Computed values

a mean-field microkinetic model on RPBE//rev-vdW-DF2 (worse than guessing on published processes) run on thermal ALD Ir on Ir(111), pulse sequence IrCl(CO)3 → O2 → CH3OH, doses: 10 Pa for 2 s then 100 Pa for 10 s then 100 Pa for 10 s, with 5 s purges (remark: this model missed its lab check; the model has no sink for the precursor's carbon, so any that stays limits growth; no growth of Ir; that may be false, as this functional puts deposition too far uphill) finished: net growth per cycle (GPC) of Ir at 100 °C = 0.00 atoms/nm²
a mean-field microkinetic model on rev-vdW-DF2 (worse than guessing on published processes) run on thermal ALD of IrSi on Si-terminated IrSi(011) (axes b < a < c) from Ir(EtCp)(cod), then SiH4, then H2, doses: 10 Pa for 2 s then 100 Pa for 10 s then 100 Pa for 10 s, with 5 s purges, cod: 1,5-cyclooctadiene (remark: this model missed its lab check; growth from the precursor alone may be false; the model has no sink for the precursor's carbon, so any that stays limits growth; no growth of IrSi, with solid SiC favoured; that may be false, as this functional puts deposition too far uphill) finished: net growth per cycle (GPC) of Ir at 400 °C = 0.053 atoms/nm², net growth per cycle (GPC) of Si at 400 °C = 0.088 atoms/nm²